First-principles data

crystal  space group  functional  bulk modulus B_0 [GPa]
Ca2Ga2O5 (calcium gallium oxide)  Ima2, No. 46  r²SCAN  145
hafnium monosilicide  Cmcm, No. 63  r²SCAN  161
AgTaS2 (silver tantalum sulfide)  P63/mmc, No. 194  r2SCAN+rVV10  108
La4Ir3Ge (lanthanum iridium germanide)  Pmm2, No. 25  r²SCAN  86